First-principles data

1. HCO* → CH* + O* on Mo(110): RPBE//rev-vdW-DF2 (remark: not checked against measurements) energy of reaction with all species adsorbed separately -1.83 eV
2. clean (0001) facet of Ru, reaction HfCl4 → HfCl3* + Cl* at a full inhibitor layer of thiophene (bound by thiophene → C4H4S*; 2.5 per nm²), less one molecule per cell,, supercell area of 1.57 nm²: r²SCAN+rVV10 (remark: not checked against measurements) final-state energy with products adsorbed, relative to reactants at infinite separation -2.59 eV